DFT results

HSE predicts that Ta2AsPO10 (P-4m2) (remark: doubtful: it includes the strain energy of another functional's geometry) has a ΔH<sub>mix</sub> relative to TaPO<sub>5</sub> (P4/nmm) and TaAsO<sub>5</sub> (P4/nmm) of 13.43 meV/atom.